* fourth transition state (TS4) of HF$_{2}$⁻ attack on the V-O bond of the V$_{2}$O$_{5}$ model cluster VO(OH)$_{2}$-OVO(OH)$_{2}$ in water, 3 further explicit waters, etchant at 1 mol/L, a path on which the metal first binds the new group; at this point: V-O breaks: B3LYP-D4/C-PCM V–O(leaving group) distance 2.504 Å, absolute value of the imaginary frequency 105 cm^-1